Computed values

* Al2Ga2P3As (Amm2): PBE0@PBE theoretical band gap E_g 2.6 eV
* diamond (C): GW (G0W0 from PBEsol) theoretical band gap E_g 5.4 eV; vs expt.: band gap 5.47 eV (diamond, undoped)
* PdZrWS6 (Cm), Bi substituting for S (site 3 of 6), 1 in 18: DFT-PBE (remark: doubtful: it includes the strain energy of another functional's geometry) substitution energy 1.1 eV
* Al1 Ga1 In4 N6 (No. 156), neutral point defect Va(In) (site 3 of 4), 36-atom supercell, elemental reference states: DFT-PBEsol (remark: doubtful) E_form 6.2 eV